First-principles data

Crystal, Space group, Functional, Electronic DOS in a window of about ±0.4 eV centered on the Fermi energy [states/eV per atom]
tetragonal Mg₂NbRh₄In, "P4/mmm, #123", SOGGA, 0.344